Simulation summary

When β-HgS [F-43m] is calculated with HSE06 with spin–orbit coupling, the S_undoped(300 K) with DOS scattering is -541 μV/K, the S_undoped(600 K) with DOS scattering is -237 μV/K and the S_undoped(900 K) with DOS scattering is -149 μV/K.